DFT results

compound  space group  case  functional  lattice thermal conductivity within one 100 nm grain (a) [W/(m K)]  lattice thermal conductivity within one 100 nm grain (b) [W/(m K)]  lattice thermal conductivity within one 100 nm grain (c) [W/(m K)]
BiFeO3  C2/c  at 300 K  r2SCAN+U  1.7  1.5  1.6